DFT results

## In₂Al₃N₅ in #160, at a pressure of 10 GPa
GGA-PBEsol results
remark: doubtful
average electronic part of the relative permittivity: 5.815
directionally averaged long-wavelength refractive index: 2.411

## Mg₂Sn₂SSe₃ in #25
GGA-PBEsol results
remark: doubtful
average electronic part of the relative permittivity: 14.32
directionally averaged long-wavelength refractive index: 3.784

## SrAcGaO₄ in #107
r²SCAN+D4 results
average electronic part of the relative permittivity: 4.087
directionally averaged long-wavelength refractive index: 2.022
refractive index difference ne − no: 0.010

## SbAsN2O2 in P1
r²SCAN results
average electronic part of the relative permittivity: 3.859
directionally averaged long-wavelength refractive index: 1.964

## Sr₂ZnTeO₆ in #12
GGA-PBEsol results
average electronic part of the relative permittivity: 4.462
directionally averaged long-wavelength refractive index: 2.112

## NaGaSe2O8 in C2/m
HLE16 results
average electronic part of the relative permittivity: 2.664
directionally averaged long-wavelength refractive index: 1.632

## Mg2Zn3Te5 in I-4m2
r²SCAN+D4 results
average electronic part of the relative permittivity: 6.545
directionally averaged long-wavelength refractive index: 2.558
refractive index difference ne − no: -0.037

## InAlSe2 in Pnma
GGA-PBEsol results
remark: doubtful
average electronic part of the relative permittivity: 10.43
average lattice thermal conductivity at room temperature: 0.848 W m⁻¹ K⁻¹
average lattice thermal conductivity of the isotopically pure crystal at room temperature: 0.856 W m⁻¹ K⁻¹
directionally averaged long-wavelength refractive index: 3.230

## NaRa₂O₆Cl in #225
GGA-PBEsol results
remark: doubtful
average electronic part of the relative permittivity: 4.064
directionally averaged long-wavelength refractive index: 2.016

## BeHgZnTe₃ in #44
GGA-PBEsol results
remark: doubtful
average electronic part of the relative permittivity: 10.32
directionally averaged long-wavelength refractive index: 3.213

## SrPdO₃ in #12, +2% biaxial strain in (010), no Poisson relaxation
SOGGA11 results
average electronic part of the relative permittivity: 5.253
directionally averaged long-wavelength refractive index: 2.292

## MgCdS₂ in #59
GGA-PBEsol results
average electronic part of the relative permittivity: 7.187
directionally averaged long-wavelength refractive index: 2.681